DFT results

formula, case, method, remark, quadrupole coupling C_Q of ¹⁷O [MHz]
amorphous gallium zinc oxide with an atomic Ga:Zn ratio of 5:1, "O atom (bonded to 2 Ga and 1 Zn; 2.91 Å from the defect) at interstitial H (charge -1; as a hydroxyl; nearest metals Zn at 2.2 Å, Ga at 2.6 Å, Ga at 2.7 Å, Ga at 2.8 Å and Ga at 2.9 Å)", HSE06 on r2SCAN geometries, such values missed their lab check; a learned potential made the glass; metals trap two of the electrons; includes a lasting rearrangement of the glass, 5.51